DFT results

Crystal	Symmetry	Case	Theory	Remark	Surface energy [J/m²]	experiment
Ga5P2As3	R3m	(11-20) surface, 7.9 Å film	MACE-MPA-0 (machine-learned potential)	-	0.60	-
BiSbSeTe2	Cm	(010) surface, 4.2 Å film	PET-OMat-S (machine-learned potential)	-	0.16	-
orthorhombic hafnium vanadium oxide (HfVO4)	Cmmm	(010) face, 6.7 Å thick film	DFT-PBE	-	0.44	-
zinc-blende HgSe	F-43m	(110) face, 6.5 Å thick film	PET-MAD-S 1.6+D3(BJ) (machine-learned potential)	-	0.35	-
RuPd2NiGe2	P4/nmm	(100) surface, 5.5 Å film	DFT-PBEsol	-	1.60	-
orthorhombic Pt2Pd3 intermetallic	Immm	(010) face, 7.9 Å thick film	SevenNet-l3i5 (machine-learned potential)	-	1.37	-
tetragonal TiGeSb	P4/nmm	(100) face, 5.5 Å thick film	DFT-PBEsol	-	1.54	-
CdZn2S3	I-4m2	(100) surface, 7.9 Å film	DFT-PBE	-	0.37	-
monoclinic Pb4S2SeTe	C2/m	(100) face, 7.0 Å thick film	PW91	doubtful: it includes the strain energy of another functional's geometry	0.55	-
hexagonal lanthanum copper germanide (LaCuGe)	P6_3/mmc	(11-20) face, 4.3 Å thick film	PET-OMat-S (machine-learned potential)	-	1.13	-
Ta2AsP	P-6m2	(11-20) surface, 5.0 Å film	DFT-PBEsol	-	2.31	-
hexagonal niobium vanadium nitride (NbVN2)	P-6m2	(11-20) face, 7.2 Å thick film	PET-MAD-S 1.6 (machine-learned potential)	-	3.21	-
tetragonal W2Mo intermetallic	I4/mmm	(001) face, 9.4 Å thick film	DFT-PBEsol	-	4.31	-
hexagonal Mn3Sn intermetallic	P6_3/mmc	(0001) face, 8.6 Å thick film	DFT (LDA)	doubtful: it includes the strain energy of another functional's geometry	2.27	-
PtAgCu3	R3m	(11-20) surface, 8.2 Å film	AM05	doubtful: it includes the strain energy of another functional's geometry	1.91	-
orthorhombic In2BrI	Amm2	(010) face, 9.3 Å thick film	WC	doubtful: it includes the strain energy of another functional's geometry	0.15	-
orthorhombic Cd3SSe2	Imm2	(010) face, 19.1 Å thick film	Stillinger-Weber (force field)	-	0.80	-
B20 FeSi	-	(001) face, 8.9 Å thick film	PET-OMat-S (machine-learned potential)	-	2.22	-
wurtzite ZnO	-	(10-10) face, 5.7 Å thick film	DFT-PBEsol	doubtful: it includes the strain energy of another functional's geometry	1.10	-
orthorhombic PtSi	-	(010) face, 5.4 Å thick film	DFT (r2SCAN)	doubtful: it includes the strain energy of another functional's geometry	1.58	-
orthorhombic Ta3CN2	Amm2	(010) face, 18.3 Å thick film	SevenNet-l3i5 (machine-learned potential)	-	2.47	-
monoclinic GeSiO4	C2	(001) face, 19.0 Å thick film	SCAN	doubtful: it includes the strain energy of another functional's geometry	1.41	-
zinc-blende GaP	F-43m	(110) face, 5.8 Å thick film	revPBE	doubtful: it includes the strain energy of another functional's geometry	0.71	surface energy = 1.9 J/m² (zinc-blende, (110) face)
trigonal AgIn2 intermetallic	P-3m1	(10-11) face, 8.1 Å thick film	DFT-PBE	-	0.48	-